Computed values

We ran r2SCAN on the (111) surface of molybdenum nickel nitride Mo4Ni2N in Fd-3m (spin polarization neglected) and found that its surface energy is 2.54 J/m2.
We ran r2SCAN+rVV10 on the (111) surface of CsCl-type ScPt and found that its surface energy is 1.72 J/m2.
We ran r2SCAN+rVV10 on the (010) surface of CdGaSbSe in Pca2_1 and found that its surface energy is 0.39 J/m2.
When the (111) surface of intermetallic ScTaOs2 in Fm-3m is calculated with r2SCAN, the surface energy is 3.15 J/m2.
When the (11-23) surface of cadmium zinc oxide Cd5ZnO6 in P31m is calculated with r2SCAN, the surface energy is 1.11 J/m2.
When the (010) surface of Sc5Sb4Se in Immm is calculated with r2SCAN, the surface energy is 0.53 J/m2.
We ran r2SCAN on the (110) surface of lithium tungsten oxide Li4WO5 in I4 and found that its surface energy is 0.61 J/m2.
When the (20-1) surface of In5Bi2Te in Cm is calculated with r2SCAN+rVV10, the surface energy is 0.47 J/m2.
When the (01-1) surface of YAu3(NO2)4(NO3)16 in P-1 is calculated with r2SCAN+rVV10 (remark: may be polar), the surface energy is 0.36 J/m2.
When the (001) surface of cerium palladium antimonide Ce4Pd3Sb8 in P-4m2 is calculated with r2SCAN, the surface energy is 0.77 J/m2.
We ran r2SCAN on the (011) surface of strontium chromium molybdenum oxide Sr8Cr7MoO32 in P1 (spin polarization neglected) and found that its surface energy is 0.39 J/m2.
When the (100) surface of cobalt nickel silicide CoNiSi4 in P4/mmm (spin polarization neglected) is calculated with LDA, the surface energy is 1.90 J/m2.
We ran r2SCAN on the (331) surface of zinc-blende FeN in F-43m (no spin) and found that its surface energy is 1.78 J/m2.
We ran r2SCAN on the (100) surface of LiInSi2O6 clinopyroxene and found that its surface energy is 1.18 J/m2.
We ran r2SCAN on the (101) surface of MnGa2Se4 in I-4 (remark: may be polar) and found that its surface energy is 0.52 J/m2.
We ran r2SCAN on the (310) surface of La2MgSi2 in P4/mbm and found that its surface energy is 1.15 J/m2.
We ran r2SCAN+U on the (0001) surface of Cd2FeSbO6 in R3 and found that its surface energy is 0.73 J/m2.
When the (011) surface of vanadium gallium carbide V5GaC2 in Immm is calculated with r2SCAN, the surface energy is 2.60 J/m2.
We ran r2SCAN+rVV10 on the (21-30) surface of K6CdTe4 in P63mc (remark: perhaps lowered by a distortion) and found that its surface energy is 0.31 J/m2.
We ran r2SCAN on the (310) surface of titanium gallium carbide Ti3GaC in Pm-3m and found that its surface energy is 2.36 J/m2.
When the (31-2) surface of Ca2AgZn3 in Cm is calculated with r2SCAN, the surface energy is 0.84 J/m2.
When the (10-10) surface of platinum boride Pt3B in P6_322 is calculated with r2SCAN, the surface energy is 1.56 J/m2.
When the (111) surface of C2H6N4S2 in C2/c is calculated with r2SCAN+rVV10 (remark: may be polar), the surface energy is 0.50 J/m2.
We ran r2SCAN+rVV10 on the (201) surface of Ag2CdGeTe2S2 in C2 and found that its surface energy is 0.46 J/m2.
When the (001) surface of barium titanium oxide BaTi2O5 in C2 is calculated with r2SCAN (remark: may be polar), the surface energy is 1.52 J/m2.
We ran r2SCAN on the (10-10) surface of hcp Tc in P6_3/mmc and found that its surface energy is 2.74 J/m2.
When the (110) surface of intermetallic Sc2TiPt3 in P4/mmm is calculated with r2SCAN, the surface energy is 1.27 J/m2.
When the (10-1) surface of zirconium nickel germanide Zr3NiGe3 in C2/m (spin polarization neglected) is calculated with r2SCAN, the surface energy is 1.85 J/m2.
When the (310) surface of Zr2Pd in I4/mcm is calculated with r2SCAN+rVV10, the surface energy is 2.03 J/m2.
We ran r2SCAN on the (001) surface of Cr3CN in Cmcm and found that its surface energy is 1.75 J/m2.
We ran r2SCAN+rVV10 on the (111) surface of Mo7TeF48 in Im-3m and found that its surface energy is 0.01 J/m2.
When the (10-2) surface of Zr24P8H in P2 is calculated with r2SCAN+rVV10, the surface energy is 2.10 J/m2.